Computed values

Q: What does LAK on r²SCAN geometries give for an O atom (bonded to 4 In; 3.76 Å from the defect) at interstitial H (charge +1; as a hydroxyl; nearest metals Ga at 2.4 Å, In at 2.6 Å, Ga at 2.6 Å, In at 2.9 Å and In at 2.9 Å) in amorphous mixed oxide of indium, gallium and zinc in the atomic proportions 3:1:1 (remark: such values missed their lab check; a learned potential made the glass)?
A: The quadrupole coupling C_Q of ¹⁷O is 1.20 MHz.

Q: What does r²SCAN give for an O atom (bonded to 1 In and 2 Ga; to 2 In and 1 Ga without the defect; 3.59 Å from the defect) at interstitial H (charge -1; as a hydroxyl; nearest metals Ga at 2.5 Å, Ga at 2.6 Å, Ga at 2.8 Å, Ga at 3.0 Å and Ga at 3.2 Å) in In-Ga-O in the amorphous phase (In:Ga at. ratio 1:5) (remark: such values missed their lab check; a learned potential made the glass; metals trap two of the electrons, and in HSE06 such forms are almost never as stable as charge +1; includes a lasting rearrangement of the glass)?
A: The quadrupole coupling C_Q of ¹⁷O is 5.83 MHz and the field-gradient asymmetry η is 0.22.

Q: What does r²SCAN give for an O atom (bonded to 2 Ga and 1 Zn; to 2 Ga and 2 Zn without the defect; 2.37 Å from the defect) at an O vacancy holding one H (charge +1; as H on metal; the missing O was bonded to 1 In, 2 Ga and 1 Zn; nearest metals Ga at 1.8 Å, Zn at 1.8 Å, In at 2.2 Å, Ga at 2.9 Å and In at 3.7 Å) in amorphous In-Ga-Zn oxide (In:Ga:Zn = 2:1:1) (remark: such values missed their lab check; a learned potential made the glass)?
A: The quadrupole coupling C_Q of ¹⁷O is 5.05 MHz and the field-gradient asymmetry η is 0.63.

Q: What does LAK on r²SCAN geometries give for an O atom (bonded to 2 In and 1 Zn; to 2 In, 1 Ga and 1 Zn without the defect; 3.25 Å from the defect) at an O vacancy holding two H (charge +2; as one H on metal and a hydroxyl; the missing O was bonded to 3 In and 1 Zn; nearest metals Zn at 1.9 Å, In at 2.1 Å, In at 2.2 Å, Ga at 3.7 Å and In at 3.8 Å) in amorphous mixed oxide of indium, gallium and zinc in the atomic proportions 2:1:2 (remark: such values missed their lab check; a learned potential made the glass; the sign means little, as η is near 1)?
A: The quadrupole coupling C_Q of ¹⁷O is -3.41 MHz.

Q: What does LAK on r²SCAN geometries give for an O atom (bonded to 2 In and 2 Zn; 3.10 Å from the defect) at an O vacancy holding one H (charge +1; as H on metal; the missing O was bonded to 2 In and 1 Zn; nearest metals Zn at 1.9 Å, In at 2.2 Å, In at 2.6 Å, Zn at 2.7 Å and In at 3.3 Å) in In-Zn-O in the amorphous phase (In:Zn at. ratio 5:1) (remark: such values missed their lab check; a learned potential made the glass; includes a lasting rearrangement of the glass)?
A: The quadrupole coupling C_Q of ¹⁷O is -3.34 MHz.

Task: estimate the r²SCAN result for an O atom (bonded to 2 Ga and 1 Zn; to 2 Ga and 2 Zn without the defect; 1.51 Å from the defect) at interstitial H (charge -1; as a hydroxyl; nearest metals Ga at 2.2 Å, Zn at 2.4 Å, Zn at 2.5 Å, Ga at 2.5 Å and Zn at 2.6 Å) in amorphous mixed oxide of indium, gallium and zinc in the atomic proportions 1:2:1 (remark: such values missed their lab check; a learned potential made the glass; metals trap two of the electrons, and in HSE06 such forms are almost never as stable as charge +1; includes a lasting rearrangement of the glass).
Answer: quadrupole coupling C_Q of ¹⁷O -4.49 MHz and field-gradient asymmetry η 0.32

Q: What does LAK on r²SCAN geometries give for an O atom (bonded to 4 In; 2.66 Å from the defect) at interstitial H (charge -1; as H on metal; nearest metals In at 1.9 Å, In at 1.9 Å, In at 2.4 Å, In at 3.1 Å and In at 3.2 Å) in In-Ga-O in the amorphous phase (In:Ga at. ratio 3:1) (remark: such values missed their lab check; a learned potential made the glass; usually not the lowest form at this charge; the sign means little, as η is near 1)?
A: The quadrupole coupling C_Q of ¹⁷O is -1.62 MHz.

Q: What does LAK on r²SCAN geometries give for an O atom (bonded to 1 In and 2 Ga at 1.84 to 2.14 Å) in amorphous mixed oxide of indium, gallium and zinc in the atomic proportions 1:4:1 (quenched, defect-free, sample ID 8) (remark: such values missed their lab check; a learned potential made the glass)?
A: The quadrupole coupling C_Q of ¹⁷O is 4.88 MHz.